Computed values

Compound	Symmetry	Case	Theory	Result
tungsten dinitride (WN$_{2}$)	P6$_{3}$/mmc, No. 194	+2.4% [0001] uniaxial strain	DFT (PBE)	strain averaged over the two transverse directions -0.586 %
Ga4P2AsSb	Cm	-	GFN1-xTB (tight binding)	bulk modulus B 62 GPa